First-principles data

Formula	Space group	Method	Result
PaPdP2	I4/mmm	r2SCAN	density of states at the Fermi energy 0.30 per eV per atom
Y2O2(CO3) (yttrium dioxycarbonate)	Cmcm, No. 63	r2SCAN	K_0 139 GPa